r²SCAN+U run on CaMnF6 (Fm-3m) finished: single-crystal elastic constant C11 = 167 GPa, single-crystal elastic constant C12 = 13.2 GPa, single-crystal elastic constant C44 = 9.7 GPa
DFT (r2SCAN) run on K2MgZrMo4O16 (C2/m) finished: volume = 17 Å³ per atom